Ga₂AlP₃ (P3̄m1) / DFT (r2SCAN) (remark: doubtful: it includes the strain energy of another functional's geometry) / heat of formation: -0.12 eV/atom